Simulation summary

| compound | symmetry | method | result |
|---|---|---|---|
| cubic GaIrFeMn | F-43m, #216 | r²SCAN | reflectance (450 nm) 54 %; reflectance (550 nm) 50 %; reflectance (633 nm) 51 %; reflectance (650 nm) 51 % |
| orthorhombic GeBr3Cl | Pmn21, #31 | r2SCAN+rVV10 shifted to the HSE06 gap | onset of direct absorption at 1 per μm 4.57 eV; computed onset above band gap 0.20 eV; onset of direct absorption at 10 per μm 4.72 eV; direct absorption at 589 nm 0.00 per μm; efficiency of an ideal solar cell 0.5 μm thick by direct absorption 0.0 % |